Calculated properties

| crystal | symmetry | method | result |
|---|---|---|---|
| rhombohedral Rh-Cu-Sn compound RhCu2Sn4 | R-3m | r2SCAN meta-GGA | DOS at the Fermi level 0.37 per eV per atom |
| rhombohedral Sr-Mg-Au-Ga compound SrMg2Au2Ga2 | R-3m | r2SCAN meta-GGA | wavelength of the reflectance dip 520 nm; dip reflectivity R_dip 42 % |
| orthorhombic Sr-Pd-Sn compound Sr2PdSn | Amm2 | r2SCAN meta-GGA | average net Bader charge per Sr atom 1.32 e; average net Bader charge per Pd atom -1.41 e; average net Bader charge per Sn atom -1.23 e |
| KEuCu2F8 | I422 | r2SCAN meta-GGA | m_e* (∥ ab) 18 mₑ |